DFT results

When a neutral Hf vacancy (V(Hf)) (11-fold site) in hexagonal Bi2GaHf6 (P-62m, No. 189) (27-atom cell) is calculated with r2SCAN+SOC, the electronic DOS in a window of about ±0.4 eV centered on the Fermi energy is 0.504 states/eV per atom.
We ran HSE06 on a Sn-for-Ge substitution (Sn(Ge)) (site 2 of 5) in monoclinic Si6CGe5 (Pm, No. 6) (1 in 20) and found that its electronic DOS in a window of about ±0.4 eV centered on the Fermi energy is 0.038 states/eV per atom.
We ran r2SCAN on an In-for-Al substitution (In(Al)) (site 2 of 2) in rhombohedral Al2IrLa (R3m, No. 160) (1 in 16) and found that its electronic DOS in a window of about ±0.4 eV centered on the Fermi energy is 0.651 states/eV per atom.
We ran optB86b-vdW on a Ge-for-C substitution (Ge(C)) (site 3 of 3) in rhombohedral Ti8C5 (R-3m, No. 166) (1 in 10) (remark: doubtful: the average over energy may be far from the value at the Fermi level itself, and can even change the other way) and found that its electronic DOS in a window of about ±0.4 eV centered on the Fermi energy is 0.570 states/eV per atom.
We ran MS-B86bl on a Pb-for-Sb substitution (Pb(Sb)) in monoclinic Pd3Pt4Sb (C2/m, No. 12) (1 in 4) (remark: doubtful: the k-mesh, or the interpolation on it, may be too coarse) and found that its electronic DOS in a window of about ±0.4 eV centered on the Fermi energy is 1.015 states/eV per atom.
When Ge substituting for Si in ThSi2-type YSi2 (I41/amd) (1 in 20) is calculated with LDA, the electronic DOS in a window of about ±0.4 eV centered on the Fermi energy is 0.429 states/eV per atom.
When neutral Pd on the Zr site (Pd(Zr)) in cubic PdPtZrMg (F-43m, No. 216) (32-atom cell) is calculated with OFR2, the electronic DOS in a window of about ±0.4 eV centered on the Fermi energy is 0.566 states/eV per atom.
When tetragonal Al2CuIrRu2 (P4/mmm, No. 123) is calculated with r2SCAN, the electronic DOS in a window of about ±0.4 eV centered on the Fermi energy is 0.874 states/eV per atom.
When neutral interstitial Mg (Mg(i)) in tetragonal Sc4Y5Mg (P4/mmm, No. 123) (40-atom cell) is calculated with PBEsol, the electronic DOS in a window of about ±0.4 eV centered on the Fermi energy is 1.439 states/eV per atom.
We ran rMS-RPBEl on Cu4Ge2S2Te3Se (P1) and found that its electronic DOS in a window of about ±0.4 eV centered on the Fermi energy is 0.306 states/eV per atom.
When an O-for-N substitution (O(N)) (site 5 of 5) in trigonal Al2Ga4N5As (P3m1, No. 156) (1 in 15) is calculated with MN15-L, the electronic DOS in a window of about ±0.4 eV centered on the Fermi energy is 0.140 states/eV per atom.
We ran TM on trigonal PtAs (P-3m1, No. 164) and found that its electronic DOS in a window of about ±0.4 eV centered on the Fermi energy is 0.400 states/eV per atom.